Simulation summary

Calculations on a Ga atom (bonded to 4 O; 3.24 Å from the defect) at interstitial H (charge -1; as a hydroxyl; nearest metals Zn at 2.4 Å, In at 2.6 Å, In at 3.0 Å, Ga at 3.2 Å and Ga at 3.2 Å) in low-density a-InGaZnO4 (ρ = 5.24 g/cm³) with LAK on r2SCAN geometries (remark: such values missed their lab check; a learned potential made the glass; metals trap two of the electrons, and in HSE06 such forms are almost never as stable as charge +1; includes a lasting rearrangement of the glass) yield a ⁷¹Ga QCC (C_Q) of 14.9 MHz.